Formula  Symmetry  Case  Functional  dNN(C–As) at q = +1 [Å]  off-center displacement of C (charge state +1) [Å]  dNN(C–As) at q = 0 [Å]  off-center displacement of C (charge state 0) [Å]  dNN(C–As) at q = -1 [Å]  off-center displacement of C (charge state -1) [Å]
ordered Ga0.875Al0.125As  F-43m  carbon substitutional on gallium, atomically ordered alloy, substitution at the 4a Wyckoff site, 4 neighbouring As atoms, average site–As distance 2.46 Å  DD-RSH-CAM  2.10  0.01  2.12  0.02  1.98  1.12